bare monoclinic ZrO2(-111), N atom (bonded to 2 C and Si) of intact adsorbed SiH2(NEt2)2, coverage 0.75 per nm² by PBEsol ΔSCF on r2SCAN+rVV10 geometries (remark: its lab check passed, but had no case like this) => N 1s core-level binding energy (CLBE, from the surface's pre-adsorption vacuum level, aligned to one measured peak) 403.22 eV
TiAl3 (I4/mmm), sulfur at an interstitial site (S_i), most favorable position, S surrounded by 2 Ti and 4 Al atoms by r2SCAN meta-GGA (remark: rough, from a coarse k-mesh) => relaxation volume ΔV_rel 21.8 Å^3
a free-standing (011) film of 8 cation layers cut from antipolar orthorhombic (Pbca) Hf0.5Zr0.5O2, indexed on a 10.0 × 5.2 × 5.1 Å cell, Hf and Zr in alternate planes, with 6 H2O taken up on each face per 73 Å² cell by one-shot HSE06 on r2SCAN+rVV10 orbitals and geometries (remark: not checked against measurements; some molecules are loosely bound and turn easily; sensitive to the arrangement of H; the k-mesh can miss a band edge) => ionization energy of the surface with the higher vacuum level 6.86 eV, ionization energy (IE) on the side with the lower vacuum energy 6.74 eV, depth of the conduction band minimum below the higher of the two surface vacuum levels 1.20 eV, E_vac − E_CBM on the side where the vacuum level is lower 1.08 eV, calculated band gap Eg (counting any surface states) 5.66 eV
a-In-Ga-O (cation ratio In:Ga = 2:1), In atom (bonded to 6 O; 3.96 Å from the defect) at an O vacancy holding one H (charge -1; as H on metal; the missing O was bonded to 2 In and 1 Ga; nearest metals In at 1.6 Å, Ga at 1.8 Å, In at 2.2 Å, In at 3.5 Å and In at 3.5 Å) by r2SCAN meta-GGA (remark: such values missed their lab check, which had only other elements; a learned potential made the glass; it may ionize in a larger cell; metals trap two of the electrons, and in HSE06 such forms are almost never as stable as charge +1; the sign means little, as η is near 1) => ¹¹⁵In NQCC (C_Q) 61 MHz, quadrupole asymmetry parameter η 0.94
NH2/H-terminated AlN(10-10) (one NH2 on each surface Al, one H on each surface N), band of the symmetric N-H stretch of NH2 bonded to Hf (2 modes per cell) at the reacting site after the step N-H* + N-Hf(NH2)3* → (N)2Hf(NH2)2* + NH3 (earlier: HfCl4 binds at N-H and loses Cl as HCl, then NH3 replaces the grafted group's Cl with NH2, releasing HCl (three times)), computational cell 0.9 nm² in area by GGA-PBEsol (remark: not checked against measurements; the product may have lower forms) => out-of-plane IR intensity per cell 0.0 km/mol
CH3C(CH2)OH(ads) → CH3C(CH)OH(ads) + H(ads) on Al/Cu-terminated η2-CuAl(001) in the b < c < a axis setting by harmonic transition-state theory on optB88-vdW//rev-vdW-DF2 (remark: the same calculation in rev-vdW-DF2 missed its lab check on barriers) => base-10 logarithm of the forward reaction rate constant in s⁻¹ at 200 °C -1.4, base-10 logarithm of the forward reaction rate constant in s⁻¹ at 300 °C 1.3, base-10 logarithm of the forward reaction rate constant in s⁻¹ at 400 °C 3.2, log10 kb (s⁻¹ per site, unit coverages) at 300 °C 4.4, log10 of the reaction probability per gas-surface collision at 300 °C -0.8
an O vacancy near the interface of SiO2 on Si(111), 2.2 Å into the amorphous SiO2 from interface 2, at a site bonded to 2 Si by HISS (remark: one site in one model; one charge is only metastable; the carrier is trapped on other atoms nearby; its rebonding leaves an atom further out short of a bond; the same calculation in HSE06 missed its lab check) => E(+1/0) − EV, with EV of Si -0.59 eV
interstitial Si near the interface of Si4O5N2 on Si(001), in a-Si4O5N2, 0.3 Å from interface 1, nearest neighbours 1 N + 3 Si (q = +2) and 1 O + 2 Si (q = -2) by HSE06 hybrid DFT (remark: one site in one model; the defect moves or rebonds away from this site; this method missed its lab check) => isotropic 29Si hyperfine splitting constant of the atom bearing the most spin density, in the +1 charge state -77.7 MHz
amorphous Si3N4 with 4.3 F and 4.3 NH per nm², Cl atom (bonded to Al; one of 3 alike) of intact adsorbed AlCl3, coverage 0.86 per nm² by PBEsol ΔSCF on r2SCAN+rVV10 geometries (remark: not checked against measurements; one small patch, and a learned potential made the glass; the surface is metastable, as it has a lower form) => Cl 2p3/2 binding energy minus that of Cl bonded to Al in gaseous AlCl3 -2.73 eV
Ta4N3 (I4/mmm), fluorine at an interstitial site (F_i), most favorable position, F surrounded by 5 Ta and 3 N atoms by r2SCAN meta-GGA => d_min(F-Ta) 2.03 Å, d_min(F-N) 2.56 Å, distance from F to the nearest ideal Ta lattice site 1.52 Å
atomic Cl on the W(110) surface, 1.8 Cl atoms/nm², most stable site by rev-vdW-DF2 => frozen-host frequency of the lowest-lying of the three vibrational modes of the chlorine atom 134 cm⁻¹, median of the three chlorine vibration frequencies in the rigid-lattice approximation 149 cm⁻¹, frozen-host frequency of the hardest of the three vibrational modes of the chlorine atom 244 cm⁻¹
anatase-type TiO2 with a clean exposed (101) plane, ordered monolayer of the carboxylic acid C13H23F3O2 (R-COOH → RCOO* + H*, R = 12,12,12-trifluorododecyl, H* on a surface anion), areal density 3.45 nm⁻², 2-molecule supercell by rev-vdW-DF2 (remark: not checked against measurements) => reaction energy per molecule relative to the uncoated surface and gas-phase molecules (negative = favorable) -2.24 eV, areal reaction energy ΔE/A (uncoated surface and gas as reference, ΔE < 0 favorable) -7.7 eV/nm²
Pt(111)/Pca2_1-Hf0.5Zr0.5O2(111)/Pt(111) junction in short circuit, 6 cation planes thick, ordered alloy, fcc Pt strained to fit the film, abrupt single-domain model, polarization counted from cubic fluorite, with 1/2 N added for each outermost cation at its top interface, at the bottom electrode by PBEsol with a finer k-mesh on r2SCAN+rVV10 geometries (remark: the same calculation in r2SCAN+rVV10 missed its lab check; an electrode reconstructed; includes any change in the interface's bonding) => switching-induced shift of the electron injection barrier (P away from minus toward the electrode) -0.03 eV
reaction of surface-bound Mo(NH2)Br4 with one hydrogen adatom that leaves Mo(NH2)Br3 and HBr adsorbed on the Mo/N-terminated (001) face of beta-phase Mo2N by harmonic transition-state theory on rev-vdW-DF2 (remark: this method missed its lab check on barriers; the path's real top is probably higher; only an estimate, as no saddle converged) => log10 k_fwd (s⁻¹ per site, unit coverages) at 200 °C -10.9, log10 k_fwd (s⁻¹ per site, unit coverages) at 300 °C -6.5, log10 k_fwd (s⁻¹ per site, unit coverages) at 400 °C -3.4, log10 kb (s⁻¹ per site, unit coverages) at 300 °C 4.2
gaseous Sc(NH2)(OiPr), name: amido(isopropoxo)scandium by ωB97M-V//ωB97X-D3(BJ) (remark: not checked against measurements) => electron affinity (adiabatic) 0.67 eV
Si–N bond cleavage by H3PO4 together with H3O⁺ in the silicon nitride cluster model Si(OH)3-N(SiH3)2 in aqueous solution, 3 more waters included explicitly, 1 mol dm⁻³ etchant with its components already associated, proceeds associatively by r2SCAN-D4/SMD//B3LYP-D4 (remark: this method missed its lab check; ωB97M-V's Si-N barriers are far below those from measured etch rates) => maximum Gibbs energy rise from the reactants or any minimum to a later transition state at 25 °C 62.1 kJ/mol, log10 of the reaction rate per bond in 1/s from the Eyring equation at 25 °C with the preassociated etchant complex at 1 M 1.9
solid Rh(C9H15O2)3 (C9H15O2 has SMILES CCCCC(C(C)=O)=C(C)[O-]), molecular solid in P-1, primitive cell of 2 formula units, assumed to pack like the corresponding cobalt compound by r2SCAN+rVV10//rev-vdW-DF2 (remark: the same calculation in rev-vdW-DF2 missed its lab check on differences between like compounds) => sublimation energy excluding zero-point and thermal contributions 211.4 kJ/mol, sublimation enthalpy at 298 K from the static energy with a −2RT correction 206.4 kJ/mol
CH3CH2OH* → CH3CH2O* + H* on Mo(110) already carrying 8.9 × 10¹⁴ Cl adatoms/cm², slab area 1.12 × 10⁻¹⁴ cm² per cell by rev-vdW-DF2 (remark: not checked against measurements; the layer rearranges into a higher form than its reference, and a lower one may exist) => reaction energy E_rxn, non-interacting separate adsorbates -0.59 eV
diamond cubic Si (Fd-3m), Pt on Si's site next to Te on Si's site, net spin 1 μB at charge +1 and 0 μB at charge 0 by r2SCAN meta-GGA (remark: the spin is unsure; from an extrapolated curve; such barriers missed their lab check, and real ones can be far lower) => height of the crossing point above the initial-state minimum in the configuration coordinate diagram, electron capture at q = +1 0.09 eV, ΔEb for hole capture, q = 0 (classical, from potential energy curves along the configuration coordinate) 0.13 eV
a-Ga-Zn-O (cation ratio Ga:Zn = 5:1), O atom (neighbours Ga at 1.87 Å (which has 4 O), Ga at 1.91 Å (4 O), Ga at 1.93 Å (4 O); 1.81 Å from the defect) at an O vacancy (charge +2; the missing O was bonded to 2 Ga and 2 Zn; nearest metals Ga at 2.2 Å, Ga at 2.4 Å, Zn at 2.5 Å, Zn at 2.7 Å and Ga at 3.0 Å) by r2SCAN with half a core hole (remark: such values missed their lab check; a learned potential made the glass; includes a lasting rearrangement of the glass) => change in oxygen K-edge X-ray absorption onset energy from that of the same atom without the defect 0.38 eV, shift of the intensity-weighted mean energy of the O K-edge absorption vs. the same atom with the defect absent -0.74 eV
α-quartz GeO2, gold substituting for germanium (AuGe) by r2SCAN with HSE06 band edges (remark: not converged with the cell's size; spin-orbit coupling matters here, and is left out; less sure for a partly filled d or f shell; a charge may not be stable; the host's gap may be too narrow) => (+2/+1) double donor level above the valence band 1.39 eV, (+2/+1) double donor level below the conduction band 4.10 eV
metathesis reaction HfH2Cl2 + SiH4 → HfH3Cl + SiH3Cl in the gas phase by ωB97X-D3(BJ) => molar activation entropy from infinitely separated reactants along the singlet reaction path at 1 bar and 298 K -151.8 J/(mol K), ZPE correction to the singlet barrier height measured from the isolated reactants 10.0 kJ/mol
otherwise H-passivated Si(110) surface, reaction SnH3* + H* → SnH2* + H2(g) (elimination from an adsorbed fragment; the group's H leaves with the other site's H) at two bonded surface atoms (Ge-SnH3 and Ge-H), simulation box cross-sectional area: 1.25 nm2 by r2SCAN+rVV10 (remark: its k-points omit Γ, so the gap may be too wide) => slab HOMO energy vs. vacuum before reaction -5.34 eV, energy of the slab's lowest unoccupied state relative to the vacuum level before reaction -3.29 eV
B-O bond of B(OH)F-OSi(OH)3 (model cluster of borosilicate glass) cleaved in water by HF with added HCl, 3 more waters included explicitly, 1 mol dm⁻³ etchant with its components already associated, proceeds associatively by LC-ωPBE-D3(BJ)/SMD//B3LYP-D4 (remark: this method missed its lab check) => free energy of the pre-reaction complex with respect to the isolated reactants at 25 °C 15.7 kJ/mol, G(TS1) − G(separated reactants) for B–F bond formation with H transfer at 25 °C 35.5 kJ/mol, ΔG of the first intermediate (adduct) vs. separated reactants at 25 °C -1.3 kJ/mol, ΔG(IM2) relative to isolated reactants (adduct, T = 25 °C) -5.0 kJ/mol, relative Gibbs energy of the post-reaction complex (25 °C, separated reactants as zero) -2.9 kJ/mol
reaction Ir(C2H4)2(Cp)* + H* → Ir(C2H4)2* + CpH* on Ir(100) by rev-vdW-DF2 (remark: this method missed its lab check; only an estimate, as no saddle converged) => Ea relative to separately adsorbed reactants 0.40 eV
amorphous multicomponent oxide with In, Ga and Zn cations in a mole ratio of 2:3:1, In atom (bonded to 6 O at 2.12 to 2.31 Å), defect-free, melt-quenched sample 4 by HSE06 on r2SCAN geometries (remark: such values missed their lab check, which had only other elements; a learned potential made the glass; the sign means little, as η is near 1) => ¹¹⁵In NQCC (C_Q) -140 MHz
a Si vacancy near the interface of SiO2 on relaxed Si0.5Ge0.5(001), 0.8 Å into the Si0.5Ge0.5 from interface 2, at a site bonded to 1 Ge + 2 O + 1 Si, Fermi level at the VBM of Si0.5Ge0.5, against Si by HSE06 hybrid DFT (remark: one site in one model; includes a wider rearrangement of the stack; not checked against measurements) => formation energy of the +2 charge state 3.21 eV, formation energy of the +1 charge state 2.91 eV
α-cristobalite SiO2(101) with 4.9 single silanols per nm², etch step (*O)SnF3 + H2O(g) → *OH + SnF3(OH)(g) (H2O breaking the last Sn-O back bond; once the site has reacted with 2 HF; Sn in place of the reacting Si atom; the site also has a dative bond to *OH), 1.63 nm² cell by r2SCAN+rVV10 (remark: other bonds change too) => highest occupied eigenvalue of the reacted slab, referenced to the vacuum level, with no gas-phase products present -7.59 eV, bottom of the slab's unoccupied states relative to vacuum at the end of the step, with any evolved gas removed -1.25 eV, change in outward dipole moment per cell after the reaction step and removal of any gaseous product, relative to the surface before the step 1.12 e Å
AlAs, arsenic vacancy complexed with hydrogen at an interstitial site (V_As–H_i), Cs-symmetric defect, net charge -1 by r2SCAN meta-GGA => shortest H–Al bond length at the defect (64-site supercell, single k-point) 1.639 Å, net μ_spin 1 μB
In2O3(111) (bixbyite, clean surface), Cl atom (bonded to 2 In of the surface) of reacted HfCl4 (split into Cl3Hf (on In and O) and Cl (on In)), surface concentration Γ = 0.56 nm⁻² by r2SCAN ΔSCF on r2SCAN+rVV10 geometries (remark: its lab check passed, but had no case like this; other products may be lower) => Cl 2p3/2 core-level binding energy (CLBE, from the surface's pre-adsorption vacuum level, aligned to one measured peak) 203.32 eV
Al(CH3)3I(ads) → Al(CH3)2I(ads) + CH3(ads) on Al/Cu-terminated θ CuAl2(101) by harmonic transition-state theory on r2SCAN+rVV10//rev-vdW-DF2 (remark: the same calculation in rev-vdW-DF2 missed its lab check on barriers; an adsorbate has partly split) => log10 kb (s⁻¹ per site, unit coverages) at 300 °C -1.8
antiparallel bilayer of H-WTe2 in AbA BaB stacking, stacking listed bottom to top, anions in uppercase by r2SCAN+rVV10 => perpendicular distance between facing atomic planes of neighbouring layers 3.537 Å, interlayer shear frequency ωS in the rigid-layer model 14.8 cm⁻¹, LB mode frequency (rigid-layer approximation) 22.2 cm⁻¹